Calculated properties

Q: What does DFT-PBEsol give for BaSbAsP in Cm, No. 8?
A: The excess enthalpy over a mechanical mixture of C2/m BaAs<sub>2</sub>P and C2/m BaSb<sub>2</sub>P is 13.52 meV/atom.